Simulation summary

| formula | case | theory | remark | result |
|---|---|---|---|---|
| amorphous 4:2:3 indium-gallium-zinc oxide | In atom (bonded to 5 O; 3.45 Å from the defect) at an O vacancy (charge +2; the missing O was bonded to 2 In and 1 Ga; nearest metals In at 2.3 Å, In at 2.3 Å, Ga at 2.4 Å, Zn at 2.6 Å and Zn at 3.4 Å) | r2SCAN meta-GGA | such values missed their lab check, which had only other elements; a learned potential made the glass | quadrupole coupling C_Q of ¹¹⁵In 236 MHz; field-gradient asymmetry η 0.37 |
| low-density a-InGaZnO4 (ρ = 5.24 g/cm³) | In atom (bonded to 6 O at 2.06 to 2.24 Å), defect-free, melt-quenched sample 6 | HSE06 on r2SCAN geometries | such values missed their lab check, which had only other elements; a learned potential made the glass | quadrupole coupling C_Q of ¹¹⁵In -79 MHz |
| amorphous 5:1:6 indium-gallium-zinc oxide | In atom (bonded to 6 O; 2.56 Å from the defect) at interstitial H (charge -1; as a hydroxyl; nearest metals In at 2.5 Å, In at 2.6 Å, Zn at 2.6 Å, Zn at 2.7 Å and In at 2.9 Å) | HSE06 on r2SCAN geometries | such values missed their lab check, which had only other elements; a learned potential made the glass; it may ionize in a larger cell; metals trap two of the electrons, and in HSE06 such forms are almost never as stable as charge +1; includes a lasting rearrangement of the glass | quadrupole coupling C_Q of ¹¹⁵In 287 MHz |
| amorphous 10:1:1 indium-gallium-zinc oxide | In atom (bonded to 5 O at 2.07 to 2.21 Å), defect-free, melt-quenched sample 2 | LAK on r2SCAN geometries | such values missed their lab check, which had only other elements; a learned potential made the glass | quadrupole coupling C_Q of ¹¹⁵In 351 MHz |
| amorphous 5:1:3 indium-gallium-zinc oxide | In atom (bonded to 5 O and 1 H; to 5 O without the defect; 2.42 Å from the defect) at interstitial H (charge -1; as H on metal; nearest metals In at 1.8 Å, In at 2.3 Å, In at 2.4 Å, Zn at 2.7 Å and In at 3.4 Å) | LAK on r2SCAN geometries | such values missed their lab check, which had only other elements; a learned potential made the glass; usually not the lowest form at this charge; includes a lasting rearrangement of the glass | quadrupole coupling C_Q of ¹¹⁵In 358 MHz |
| a-In2O3 | In atom (bonded to 5 O; to 6 O without the defect; 3.74 Å from the defect) at interstitial H (charge -1; as a hydroxyl; nearest metals In at 2.6 Å, In at 2.7 Å, In at 2.7 Å, In at 2.8 Å and In at 2.9 Å) | HSE06 on r2SCAN geometries | such values missed their lab check, which had only other elements; a learned potential made the glass; it may ionize in a larger cell; metals trap two of the electrons, and in HSE06 such forms are almost never as stable as charge +1 | quadrupole coupling C_Q of ¹¹⁵In 271 MHz |
| indium zinc oxide (amorphous, 5 In per 1 Zn) | In atom (bonded to 6 O at 2.04 to 2.40 Å), defect-free, melt-quenched sample 2 | r2SCAN meta-GGA | such values missed their lab check, which had only other elements; a learned potential made the glass | quadrupole coupling C_Q of ¹¹⁵In -286 MHz; field-gradient asymmetry η 0.05 |
| amorphous 3:1:2 indium-gallium-zinc oxide | In atom (neighbours O at 2.10, 2.20, 2.23, 2.24 and 2.25 Å; H at 1.96 Å; nearest metal Zn at 3.08 Å; 1.96 Å from the defect) at an O vacancy holding one H (charge -1; as H on metal; the missing O was bonded to 3 In; nearest metals In at 1.5 Å, In at 2.2 Å, Ga at 2.5 Å, In at 2.7 Å and In at 3.5 Å) | r2SCAN meta-GGA | such values missed their lab check, which had only other elements; a learned potential made the glass; it may ionize in a larger cell; metals trap two of the electrons, and in HSE06 such forms are almost never as stable as charge +1; includes a lasting rearrangement of the glass | quadrupole coupling C_Q of ¹¹⁵In -154 MHz; field-gradient asymmetry η 0.41 |
| amorphous 1:1:2 indium-gallium-zinc oxide | In atom (bonded to 5 O; 3.77 Å from the defect) at an O vacancy (charge +2; the missing O was bonded to 1 Ga and 2 Zn; nearest metals Zn at 1.9 Å, Zn at 2.1 Å, Ga at 2.6 Å, Ga at 3.1 Å and Zn at 3.2 Å) | HSE06 on r2SCAN geometries | such values missed their lab check, which had only other elements; a learned potential made the glass | quadrupole coupling C_Q of ¹¹⁵In -232 MHz |
| amorphous In-Ga oxide (In:Ga = 3:1) | In atom (with a share of the trapped electrons; neighbours O at 2.04, 2.11 and 2.16 Å; nearest metal In at 2.84 Å; 3.18 Å from the defect) at interstitial H (charge -1; as a hydroxyl; nearest metals In at 2.6 Å, In at 2.6 Å, In at 2.7 Å, Ga at 2.8 Å and Ga at 2.9 Å) | r2SCAN meta-GGA | such values missed their lab check, which had only other elements; a learned potential made the glass; it may ionize in a larger cell; metals trap two of the electrons, and in HSE06 such forms are almost never as stable as charge +1 | quadrupole coupling C_Q of ¹¹⁵In 283 MHz; field-gradient asymmetry η 0.41 |
| amorphous 2:1:1 indium-gallium-zinc oxide | In atom (bonded to 6 O; 3.84 Å from the defect) at an O vacancy holding one H (charge +1; as H on metal; the missing O was bonded to 1 In, 1 Ga and 1 Zn; nearest metals Zn at 1.7 Å, In at 2.1 Å, Ga at 2.5 Å, Ga at 3.0 Å and Zn at 3.6 Å) | LAK on r2SCAN geometries | such values missed their lab check, which had only other elements; a learned potential made the glass; includes a lasting rearrangement of the glass | quadrupole coupling C_Q of ¹¹⁵In 285 MHz |
| amorphous 3:1:1 indium-gallium-zinc oxide | In atom (bonded to 6 O; 3.77 Å from the defect) at an O vacancy holding two H (charge 0; as two H on metals; the missing O was bonded to 3 In; nearest metals In at 2.0 Å, In at 2.2 Å, In at 2.5 Å, Zn at 2.6 Å and In at 3.6 Å) | LAK on r2SCAN geometries | such values missed their lab check, which had only other elements; a learned potential made the glass | quadrupole coupling C_Q of ¹¹⁵In -329 MHz |